Calculated properties

Q: What does GGA-PBEsol give for orthorhombic InGaAl2N3P (space group Ima2, No. 46)?
A: The enthalpy of formation is -0.5 eV per atom.

Task: estimate the GGA-PBEsol result for BaFeCoP2 (space group C2).
Answer: enthalpy of formation -0.9 eV per atom

Measurements on PbO2 (P42/mnm) find a formation enthalpy of -66.3 kcal/mol (298 K).
Q: What does r²SCAN+rVV10 give for PbO2 (space group I41/amd)?
A: The enthalpy of formation is -0.9 eV per atom.

Task: estimate the rVV10 result for Hf2NbSnS8 (space group P2/m).
Answer: enthalpy of formation -1.2 eV per atom

Task: estimate the RPA@r²SCAN result for tetragonal Sc-Ir-Ru compound ScIrRu2 (space group P4/mmm, No. 123).
Answer: enthalpy of formation -0.3 eV per atom

Q: What does MACE-MPA-0 (machine-learned potential) give for cubic Ti-Ta-Fe-Co compound TiTaFeCo (space group F-43m, No. 216)?
A: The enthalpy of formation is -0.3 eV per atom.

Q: What does DFT-LDA give for IrTl2PO8 (space group Cmmm) (remark: doubtful: it includes the strain energy of another functional's geometry)?
A: The enthalpy of formation is -1.2 eV per atom.

Q: What does PET-MAD-S 1.6 (machine-learned potential) give for cubic cadmium lead sulfide (Cd3PbS4) (space group Pm-3m, No. 221)?
A: The enthalpy of formation is -0.7 eV per atom.

Task: estimate the GGA-PBEsol result for orthorhombic Cu-Pt-Ag-Al compound CuPt2AgAl4 (space group Pmmm, No. 47).
Answer: enthalpy of formation -0.5 eV per atom

Task: estimate the r2SCAN meta-GGA result for tetragonal sodium indium aluminum sulfide (Na2InAlS4) (space group I-4, No. 82).
Answer: enthalpy of formation -1.3 eV per atom

Q: What does r2SCAN meta-GGA give for orthorhombic Mg-La-In compound Mg2La3In (space group Cmmm, No. 65)?
A: The enthalpy of formation is -0.3 eV per atom.

Task: estimate the SevenNet-l3i5 (machine-learned potential) result for Ag4AlGa3Te8 (space group C2).
Answer: enthalpy of formation -0.3 eV per atom

Q: What does GGA-PBEsol give for monoclinic Cd2SnGeP3As (space group Pm, No. 6)?
A: The enthalpy of formation is 0.0 eV per atom.

Task: estimate the DFT-LDA result for Au7Ni (space group I4/mmm) (remark: doubtful: it includes the strain energy of another functional's geometry).
Answer: enthalpy of formation 0.1 eV per atom

Task: estimate the r2SCAN meta-GGA result for rhombohedral Cd4STe3 (space group R3m, No. 160).
Answer: enthalpy of formation -0.6 eV per atom

Task: estimate the MS0 result for cubic Li-Zn-Sn compound Li2ZnSn (space group F-43m, No. 216).
Answer: enthalpy of formation -0.4 eV per atom

Q: What does GGA-PBEsol give for trigonal Sn4Ge2STe5 (space group P3m1, No. 156)?
A: The enthalpy of formation is -0.2 eV per atom.

Task: estimate the r2SCAN meta-GGA result for rhombohedral SrLaBiZrO6 (space group R3, No. 146).
Answer: enthalpy of formation -3.0 eV per atom

Task: estimate the r²SCAN+D3(BJ) result for Mg2In2Se3Te2 (space group P-3m1).
Answer: enthalpy of formation -0.9 eV per atom

Task: estimate the DFT-LDA result for HgZn3S2Se2 (space group Pmm2).
Answer: enthalpy of formation -0.6 eV per atom

Task: estimate the rVV10 result for C10H4Cl2N4Te4 (space group P21/c).
Answer: enthalpy of formation 0.1 eV per atom

Task: estimate the MACE-MPA-0 (machine-learned potential) result for Mg2Cd2ZnS5 (space group R3m).
Answer: enthalpy of formation -0.9 eV per atom

Q: What does PET-OMAD-S (machine-learned potential) give for tetragonal Zr-Ir-Pd compound ZrIr2Pd (space group P4/mmm, No. 123)?
A: The enthalpy of formation is -0.7 eV per atom.

Task: estimate the r2SCAN meta-GGA result for trigonal Ag-Ni-Au-In compound AgNi3Au3In3 (space group P3m1, No. 156).
Answer: enthalpy of formation 0.0 eV per atom

Q: What does GGA-PBEsol give for Y4AlAs5 (space group I4/m)?
A: The enthalpy of formation is -1.2 eV per atom.

Q: What does r2SCAN meta-GGA give for monoclinic Mn-Co-Pt-Ni compound MnCoPt2Ni2 (space group P2, No. 3) (remark: doubtful: it includes the strain energy of another functional's geometry)?
A: The enthalpy of formation is -0.1 eV per atom.

Q: What does SOGGA11 give for orthorhombic Nb-Co-Al compound Nb2CoAl3 (space group Cmmm, No. 65)?
A: The enthalpy of formation is -0.3 eV per atom.

Q: What does r2SCAN meta-GGA give for tetragonal Nb-Ni compound NbNi2 (space group I4/mmm, No. 139)?
A: The enthalpy of formation is -0.2 eV per atom.

Task: estimate the r²SCAN+D3(BJ)-ATM result for BaSr3Pt4Te4 (space group C2/m).
Answer: enthalpy of formation -1.3 eV per atom

Q: What does GGA-PBEsol give for Hf2TaNiSi4 (space group Pmm2)?
A: The enthalpy of formation is -0.4 eV per atom.

Q: What does WC give for rhombohedral magnesium cadmium telluride (Mg2Cd5Te7) (space group R3m, No. 160) (remark: doubtful: it includes the strain energy of another functional's geometry)?
A: The enthalpy of formation is -0.5 eV per atom.

Q: What does HSE06 hybrid DFT give for tetragonal Ta-W-Re compound TaW2Re4 (space group I4mm, No. 107) (remark: doubtful: it includes the strain energy of another functional's geometry)?
A: The enthalpy of formation is 0.0 eV per atom.